Calculated properties

When H<sub>2</sub>O<sub>2</sub> oxidation of the Si-H bond in SiH(NH<sub>2</sub>)<sub>2</sub>-H, a cluster model of hydrogen-rich nitride or polysilazane, in water (with 3 extra water molecules treated explicitly, 1 mol L⁻¹ etchant, oxidation via a multistep mechanism) is calculated with ωB97M-V/SMD//B3LYP-D4 (remark: this method missed its lab check; probably too high, as this functional overestimates saddles with a long O-O bond), the Gibbs energy of the fifth transition state relative to the separated reactants (H-O forms, Si-H breaks and O-O breaks, 25 °C) is 21.0 kJ/mol.
When the aqueous cleavage of the Si-Sn bond of SiH2(OH)-SnH3 (a cluster model of SiGeSn) by HF2⁻ (3 further explicit waters, etchant at 1 mol/L, associative path) is calculated with LC-ωPBE-D3(BJ)/SMD//B3LYP-D4 (remark: this method missed its lab check), the G(TS5) − G(separated reactants) at 25 °C for the step with 2 H transfers is 27.3 kJ/mol and the relative free energy of the product complex (PC) at 25 °C, with the sum of the isolated reactants set to zero is -78.5 kJ/mol.
When the aqueous cleavage of the Si-N bond of SiF3-NHSiH3 (a cluster model of silicon nitride) by water (helped by H2SO4) (3 further explicit waters, etchant at 1 mol/L, its parts already together, associative path) is calculated with ωB97M-V/C-PCM//B3LYP-D4 (remark: this method missed its lab check; no saddle was found, so a constrained structure stands in for it), the free energy of TS5 (Si-N bond breaking) at 25 °C with respect to the separated reactants is 13.1 kJ/mol.